Crystal	System	Theory	Remark	Result
anatase TiO2(001) hydroxylated to 4.7 terminal OH groups/nm²	surface Ti atom (bonded to 6 O; 1.4 Å below the adsorbate-free surface's top heavy atom) beside the adsorbed product of the step O-H* + Ti(OEt)4 → O-Ti(OEt)3* + EtOH, adsorption density 0.78 nm⁻²	r2SCAN+rVV10	the real surface's full reconstruction is left out; the product may have lower forms	length of the shortest titanium–oxygen bond 1.79 Å; max. Ti-O bond distance 2.49 Å
β-Si3N4(0001) (6.0 NH2/nm², 6.0 NH/nm²)	Ti atom (bonded to 4 O, and to N of the surface) of intact adsorbed Ti(OMe)4, adsorption density 0.67 nm⁻²	r2SCAN+rVV10	-	length of the shortest titanium–oxygen bond 1.83 Å; max. Ti-O bond distance 1.87 Å; adsorbate–surface Ti–N bond length 2.27 Å; vertical distance above the highest heavy atom of the adsorbate-free surface 2.2 Å
pristine Cu(111)	Ti atom (bonded to 4 O) of intact adsorbed Ti(OiPr)4, adsorption density 0.67 nm⁻²	r2SCAN+rVV10	-	length of the shortest titanium–oxygen bond 1.77 Å; max. Ti-O bond distance 1.84 Å; vertical distance above the highest heavy atom of the adsorbate-free surface 2.9 Å